When Sr2CuAgSb2 in #187 is calculated with r²SCAN+rVV10, the B/G ratio is 1.49, the vl is 4.04 km s⁻¹, the sound velocity vT (shear mode) is 2.40 km s⁻¹, the average sound speed v_avg is 2.66 km s⁻¹, the Debye temperature (ΘD) is 264 K and the glass limit of κ_lat is 0.55 W/(m·K). We ran r²SCAN+rVV10 on SrAg2GeSe4 in #23 and found that its B/G ratio is 2.76, its vl is 3.40 km s⁻¹, its sound velocity vT (shear mode) is 1.68 km s⁻¹, its average sound speed v_avg is 1.89 km s⁻¹, its Debye temperature (ΘD) is 192 K and its glass limit of κ_lat is 0.44 W/(m·K).